Simulation summary

With ωB97M-V/C-PCM//B3LYP-D4, we obtain for the wet-chemical step in which aqueous OH⁻ breaks the Si-Br bond on post-halogen-etch silicon (modeled as the cluster Si(SiH3)3-Br) (2 extra explicit H2O, [etchant] = 1 M, direct route, no adduct) (remark: this method missed its lab check; the change with temperature is unreliable; rough, as its top isn't a saddle) a log10 of the Eyring rate constant per bond (s⁻¹) at 80 °C and 1 M etchant of 6.6.

Calculations on the surface reaction cyclo[CH2CH2CH2CH2CH2CH2](ads) → cyclo[CH2CH2CH2CH2CH2CH](ads) + H(ads) on RuAl(110) with mixed Al/Ru termination with harmonic transition-state theory on rev-vdW-DF2 (remark: this method missed its lab check on barriers) yield a log10 k_fwd (s⁻¹) at 200 °C of 6.6, a log10 k_fwd (s⁻¹) at 300 °C of 7.7, a log10 k_fwd (s⁻¹) at 400 °C of 8.5, a log₁₀(k_−1/s⁻¹), reverse step, per site with θ = 1 for each reacting adsorbate, T = 300 °C of 7.9 and a log10 of the reactive sticking coefficient at 300 °C of -1.4.

With r²SCAN+rVV10//rev-vdW-DF2, we obtain for IrH(CO)4(ads) → Ir(CO)4(ads) + H(ads) on Ir(111) at a CO precoverage of 5.8 nm⁻² (simulation cell of 1.03 nm² in the surface plane) (remark: the same calculation in rev-vdW-DF2 missed its lab check on clean surfaces' barriers; the layer rearranges into a higher form than its reference, and a lower one may exist; only an estimate, as no saddle converged) a transition-state level on the energy profile, with the gas-phase reactant as zero of -2.82 eV.

With DD-r²SCAN, we obtain for Ta at the Hf position paired with the O vacancy (Ta_Hf–V_O) in ordered Hf0.5Zr0.5O2 in Pc (ordered alloy, lowest-energy configuration for each charge state) (remark: not checked against measurements) a ΔV_rel (q = +3, E_F = E_V) of -0.4 Å^3, a defect relaxation volume in charge state +3 at E_F = E_CBM of 6.1 Å^3, a dE_f/dε_∥ ((001) biaxial strain, tension positive, charge state +3, E_F = E_VBM) of -75 meV/% and a ∂E_form/∂ε for [100] uniaxial loading with free lateral relaxation, tensile strain positive, charge +3, Fermi energy at the VBM of -71 meV/%.

Calculations on the elementary step AlBr2Cl* → AlBrCl* + Br* on D0₂₃-type ZrAl3(110) with Al termination with rev-vdW-DF2 (remark: this method missed its lab check) yield an activation energy (E_a) relative to the adsorbed reactant state of 0.05 eV and a transition-state level on the energy profile, with the gas-phase reactant as zero of -2.28 eV.

With PBEsol on r²SCAN+rVV10 geometries, we obtain for a free-standing ZrO2 slab (parent phase: tetragonal P42/nmc, orientation: (110), cation layers: 6) (Miller indices based on a 3.6 × 3.6 × 5.2 Å unit cell, replacement of 3 O with 2 N, 1 such per 26 Å² cell on each surface) (remark: not checked against measurements; the bare film is only metastable; it may have no barrier to the lower form; only metastable) a substitution energy relative to the bare film per 3 O replaced with 2 N, with NH3 as reactant and H2O as product (negative if favourable) of 4.344 eV.

Calculations on Al at the Zn position paired with the Zn vacancy (Al_Zn–V_Zn) in zinc-blende ZnSe (net charge -1 e) with r2SCAN meta-GGA yield a net Bader charge of one selenium atom located 1.3 Å from the centre of the defect of -1.04 e, a 2-atom average of the Se net atomic charge (Bader) at 3.0 Å from the defect center of -0.73 e, a 2-atom average of the Se net atomic charge (Bader) at 3.1 Å from the defect center of -1.05 e, a 2-atom average of the Zn net atomic charge (Bader) at 3.4 Å from the defect center of 0.80 e, a 2-atom average of the Zn net atomic charge (Bader) at 3.5 Å from the defect center of 0.79 e and a net Bader charge of one selenium atom located 4.1 Å from the centre of the defect of -0.74 e.

Calculations on a C atom (in C6H14NSi; bonded to 3 H and Si; one of 2 alike) of the adsorbed product of the step O-H* + SiMe3(NC4H8) → O-SiMe2(NC4H8)* + CH4 on α-cristobalite SiO2(101) with 4.9 single silanols per nm² (coverage 0.61 per nm²) with r²SCAN ΔSCF on r²SCAN+rVV10 geometries (remark: not checked against measurements; the product may have lower forms) yield a core-level C 1s binding-energy shift (relative to C bonded to 3 H and Si in gaseous SiMe3(NC4H8)) of 0.35 eV.

With r2SCAN meta-GGA, we obtain for an O atom (bonded to 2 Ga and 1 Zn; 3.23 Å from the defect) at an O vacancy (charge +2; the missing O was bonded to 2 Ga and 2 Zn; nearest metals Ga at 2.0 Å, Zn at 2.4 Å, Ga at 2.8 Å, Zn at 2.9 Å and Zn at 3.3 Å) in amorphous In-Ga-Zn-O (In:Ga:Zn = 1:4:1) (remark: such values missed their lab check; a learned potential made the glass) an electric quadrupole coupling constant C_Q of the O-17 nucleus of 4.03 MHz and an EFG asymmetry parameter η of 0.42.

Calculations on the reaction Si3H8(g) → SiH(SiH3)2* + H* (dissociative adsorption; SiH(SiH3)2 goes to the Ge rest atom and H to the Ge adatom) at an adatom and the nearest rest atom (bare Ge and bare Ge) on clean (111) surface of germanium in its 2×2 adatom reconstruction (1.66 nm² slab cell) with rev-vdW-DF2//r²SCAN+rVV10 (remark: r2SCAN+rVV10 missed its lab check on barriers) yield an activation barrier relative to the adsorbed state of 0.77 eV, an E_TS relative to separated reactants of 0.31 eV, an activation energy of the reverse reaction of 0.56 eV and an energetic span of the reaction path (largest rise from any state to a later one) of 0.77 eV.

Calculations on an O atom (bonded to 3 Zr at 1.99 to 2.24 Å; 2.4 Å from the defect's centre; 0.7 Å into the amorphous ZrO2 from the interface) at an O vacancy (charge -1; spin moment 1 μB; 1.9 Å into the amorphous ZrO2 from the interface) in a stack of ZrO2 on Al2O3 (both amorphous) with HSE06 ΔSCF (remark: atoms' shifts narrowly missed their lab check; one small model of the interface; the mean of any spin-split line) yield an O 1s CLS vs. mean BE inside defect-free a-ZrO2 of -0.12 eV.

With r2SCAN meta-GGA, we obtain for amorphous HfO2 with one added Sn atom (charge state +2, ground-state site in each structural model, averaged over models) (remark: this method missed its lab check; a learned potential made the glass) a shortest Sn–X distance (X = any atom) of 2.09 Å.

Calculations on gaseous ZnMe(vinyl) (name: methyl(vinyl)zinc) with binary-encounter-Bethe (BEB) theory on G0W0 levels//ωB97X-D3(BJ) (remark: not checked against measurements) yield an electron-impact ionisation rate coefficient for Maxwellian electrons at kT = 2 eV of 3.3e-16 m³/s, an electron-impact ionisation rate coefficient for Maxwellian electrons at kT = 3 eV of 2.6e-15 m³/s, an electron-impact ionisation rate coefficient for Maxwellian electrons at kT = 5 eV of 1.6e-14 m³/s and an electron-impact ionisation rate coefficient for Maxwellian electrons at kT = 10 eV of 8.1e-14 m³/s.

Calculations on an O vacancy with added 2 H near the interface of monoclinic HfO2(001) on amorphous SiO2 (5.9 Å into the monoclinic HfO2 from interface 1) with HSE06 hybrid DFT (remark: one site in one model; its depth differs with its charge) yield an integrated spin density in charge state +1 of 1 μB and a Hirshfeld spin population of the most spin-polarized atom, Hf, charge state +1 of 0.39 μB.

Calculations on a Zn atom (bonded to 4 O; 3.48 Å from the defect) at interstitial H (charge +1; as a hydroxyl; nearest metals Zn at 2.4 Å, Ga at 2.4 Å, Zn at 2.6 Å, In at 2.7 Å and Ga at 3.3 Å) in amorphous In-Ga-Zn-O (In:Ga:Zn = 1:1:4) with HSE06 on r²SCAN geometries (remark: such values missed their lab check; a learned potential made the glass; includes a lasting rearrangement of the glass) yield a C_Q(⁶⁷Zn) of 21.3 MHz.

With ωB97M-V//ωB97X-D3(BJ), we obtain for the gas-phase formation of GeF4 and HCl from GeClF3 and HF by protonolysis (remark: this method missed its lab check on activation energies) an enthalpic barrier at 298 K from infinitely separated reactants along the singlet reaction path of 88.6 kJ/mol.